Simulation summary

amorphous InGaZnO4 (cooled at 3 K/ps), O atom (bonded to 1 In and 2 Ga at 1.86 to 2.14 Å), defect-free, quenched sample 2 by r²SCAN (remark: such values missed their lab check; a learned potential made the glass) => ¹⁷O quadrupolar coupling constant C_Q 5.60 MHz, EFG tensor asymmetry 0.31